{"formula": "Ga4AlAs5", "sg": "Imm2", "case": "(100) surface, 4.0 Å film", "xc": "DFT-r2SCAN", "γ_surf [J/m^2]": 0.60}
{"formula": "MgCuO2 (magnesium copper oxide)", "sg": "Pmn2_1, orthorhombic", "case": "(1 0 0) slab, 5.0 Å thick film", "xc": "DFT-PBEsol", "γ_surf [J/m^2]": 1.09}
{"formula": "HfPtSi (hafnium platinum silicide)", "sg": "Pnma, orthorhombic", "case": "(0 1 0) slab, 5.9 Å thick film", "xc": "DFT-r2SCAN", "γ_surf [J/m^2]": 2.41}
{"formula": "TiN (titanium nitride)", "sg": "P6_3/mmc, hexagonal", "case": "(10-10) slab, 5.0 Å thick film", "xc": "DFT-r2SCAN", "remark": "doubtful: it includes the strain energy of another functional's geometry", "γ_surf [J/m^2]": 2.21}
{"formula": "PbSnSSe", "sg": "R3m", "case": "(11-20) surface, 8.5 Å film", "xc": "r2SCAN+rVV10", "remark": "doubtful: it includes the strain energy of another functional's geometry", "γ_surf [J/m^2]": 0.35}
{"formula": "scheelite-type LuO4V(0 0 1) slab", "sg": "I4_1/a, tetragonal", "case": "8.2 Å thick film", "xc": "vdW-DF2", "remark": "doubtful: it includes the strain energy of another functional's geometry", "γ_surf [J/m^2]": 0.71}
{"formula": "SrCaOsH6 (strontium calcium osmium hydride)", "sg": "F-43m, cubic", "case": "(1 1 0) slab, 7.8 Å thick film", "xc": "DFT-PBEsol", "γ_surf [J/m^2]": 0.79}
{"formula": "Ag2CuSn intermetallic", "sg": "P2_1/m, monoclinic", "case": "(0 1 0) slab, 9.1 Å thick film", "xc": "DFT-PBEsol", "γ_surf [J/m^2]": 0.82}
{"formula": "PdPb2 intermetallic", "sg": "I4/mcm, tetragonal", "case": "(1 0 1) slab, 6.7 Å thick film", "xc": "DFT-r2SCAN", "remark": "doubtful: it includes the strain energy of another functional's geometry", "γ_surf [J/m^2]": 0.58}
{"formula": "Ag2PdSn intermetallic", "sg": "P3m1, trigonal", "case": "(11-20) slab, 9.2 Å thick film", "xc": "DFT-PBEsol", "γ_surf [J/m^2]": 0.77}
{"formula": "MoRu intermetallic", "sg": "Pm-3m, cubic", "case": "(1 1 0) slab, 13.2 Å thick film", "xc": "r2SCAN+D3(BJ)-ATM", "remark": "doubtful: the cells may differ in a second way, such as a distortion that only some of them made, so their differences needn't come from the stated change", "γ_surf [J/m^2]": 1.86}
{"formula": "MoCoNiSi6 (molybdenum cobalt nickel silicide)", "sg": "I4mm, tetragonal", "case": "(1 0 0) slab, 7.3 Å thick film", "xc": "DFT-PBE", "γ_surf [J/m^2]": 1.38}
{"formula": "ILiNiO6(11-20) slab", "sg": "P312, trigonal", "case": "9.9 Å thick film", "xc": "DFT-PBE", "γ_surf [J/m^2]": 1.22}
{"formula": "Nb2O5", "sg": "Pmmn", "case": "(010) surface, 6.4 Å film", "xc": "DFT-r2SCAN", "γ_surf [J/m^2]": 0.82}
{"formula": "HfZrN2 (hafnium zirconium nitride)", "sg": "P4/mmm, tetragonal", "case": "(1 1 0) slab, 6.9 Å thick film", "xc": "LDA (VWN)", "remark": "doubtful: it includes the strain energy of another functional's geometry", "γ_surf [J/m^2]": 1.87}
{"formula": "hexagonal close-packed Al(11-20) slab", "case": "11.4 Å thick film", "observed": "Al (Fm-3m): mean surface energy = 0.98 J/m² (solid-vapor surface)", "xc": "PET-MAD-S 1.6 (machine-learned potential)", "γ_surf [J/m^2]": 1.07}
{"formula": "HfTiSi2", "sg": "Pmn21", "case": "(100) surface, 7.4 Å film", "xc": "PET-OMat-S (machine-learned potential)", "γ_surf [J/m^2]": 1.85}
{"formula": "HfSe2 (hafnium selenide)", "sg": "P2_1/c, monoclinic", "case": "(0 0 1) slab, 9.7 Å thick film", "xc": "DFT-r2SCAN", "remark": "doubtful: it includes the strain energy of another functional's geometry", "γ_surf [J/m^2]": 0.72}
{"formula": "inverse Heusler Fe2NiSi(1 1 0) slab", "case": "7.9 Å thick film", "xc": "DFT-PBEsol", "γ_surf [J/m^2]": 2.21}
{"formula": "NNaO2(1 1 0) slab", "sg": "Imm2, orthorhombic", "case": "9.1 Å thick film", "xc": "DFT-r2SCAN", "γ_surf [J/m^2]": 0.17}
{"formula": "AlGaAs2", "sg": "Cm", "case": "(010) surface, 7.9 Å film", "xc": "rSCAN", "remark": "doubtful: it includes the strain energy of another functional's geometry", "γ_surf [J/m^2]": 0.69}
{"formula": "Na2O4Se(0 1 0) slab", "sg": "Fddd, orthorhombic", "case": "12.9 Å thick film", "xc": "MACE-MPA-0+D3(BJ) (machine-learned potential)", "γ_surf [J/m^2]": 0.67}
{"formula": "alpha-GeTe(11-20) slab", "case": "16.9 Å thick film", "xc": "PET-OMat-S (machine-learned potential)", "γ_surf [J/m^2]": 0.28}
{"formula": "LiAlO2 (lithium aluminum oxide)", "sg": "P4_12_12, tetragonal", "case": "(0 0 1) slab, 4.7 Å thick film", "xc": "DFT-PBEsol", "γ_surf [J/m^2]": 1.68}
{"formula": "rock-salt SeSn(0 0 1) slab", "sg": "Fm-3m, cubic", "case": "6.0 Å thick film", "xc": "DFT-r2SCAN", "γ_surf [J/m^2]": 0.08}
{"formula": "cubic GaN(1 1 0) slab", "case": "6.4 Å thick film", "xc": "r2SCAN+SOC", "remark": "doubtful: it includes the strain energy of another functional's geometry", "γ_surf [J/m^2]": 2.00}
{"formula": "CdZn4S5", "sg": "R3m", "case": "(11-20) surface, 7.7 Å film", "xc": "DFT-PBE", "remark": "doubtful: it includes the strain energy of another functional's geometry", "γ_surf [J/m^2]": 0.43}
{"formula": "IrSn4 intermetallic", "sg": "Ccce, orthorhombic", "case": "(1 1 0) slab, 5.6 Å thick film", "xc": "PET-OMAD-S (machine-learned potential)", "γ_surf [J/m^2]": 0.60}
{"formula": "BaPtSi", "sg": "P213", "case": "(001) surface, 13.3 Å film", "xc": "DFT-PBEsol", "γ_surf [J/m^2]": 1.12}
{"formula": "C1b MnNiSb(1 1 0) slab", "case": "4.1 Å thick film", "xc": "DFT-PBEsol", "γ_surf [J/m^2]": 1.42}
{"formula": "AlAs2Ga3P2(11-20) slab", "sg": "R3m, rhombohedral", "case": "9.8 Å thick film", "xc": "DFT-PBEsol", "γ_surf [J/m^2]": 0.79}
{"formula": "WRuN (tungsten ruthenium nitride)", "sg": "P4/nmm, tetragonal", "case": "(1 0 0) slab, 4.2 Å thick film", "xc": "DFT-r2SCAN", "remark": "doubtful: it includes the strain energy of another functional's geometry", "γ_surf [J/m^2]": 2.28}